First-principles data

We ran RPBE-D3//r²SCAN+rVV10 on Hf(NMe2)4 adsorbed on bare tetragonal SrTiO3(001), TiO2-ended (coverage 0.83 per nm², intact) (remark: not checked against measurements; partly dissociated, with a bond stretched by over 18%; the real surface's reconstruction is left out; at best metastable, as a reacted form is lower in r2SCAN+rVV10; a bond of the surface opens) and found that its adsorption energy (negative if bound) is -3.74 eV. When Rh(100) with adsorbed cyclo-C(CHCHO)CHCHCHCH is calculated with optB88-vdW//rev-vdW-DF2 (remark: the same calculation in rev-vdW-DF2 missed its lab check), the adsorption energy E_ads (negative = bound) is -4.70 eV and the energy of formation from H2O(g), CH4(g) and H2(g) is 5.29 eV. When an In atom (bonded to 4 O and 1 H; to 5 O without the defect; 2.10 Å from the defect) at an O vacancy holding one H (charge +1; as H on metal; the missing O was bonded to 3 In and 1 Ga; nearest metals In at 2.0 Å, In at 2.1 Å, Ga at 2.4 Å, In at 2.6 Å and In at 3.8 Å) in In-Ga-O in the amorphous phase (In:Ga at. ratio 1:1) is calculated with DFT (r2SCAN) (remark: such values missed their lab check, which had only other elements; a learned potential made the glass), the ¹¹⁵In nuclear quadrupole coupling constant (C_Q) is -223 MHz and the asymmetry ηQ of the quadrupole coupling tensor is 0.83. We ran RPBE//r²SCAN+rVV10 on the removal of one surface atom as Si(g) on dimerized Si0.5Ge0.5(100) (2×1) with one H at each end of every dimer, after O adsorption at an areal density of 19.6 atoms per nm² (surface unit cell of 1.23 nm²) (remark: not checked against measurements; a rebuilt layer, which a real surface needn't reach; an upper bound; one random arrangement of the alloy) and found that its ΔE_removal at the most favorable site found, with any ligands drawn from the surface is 7.18 eV.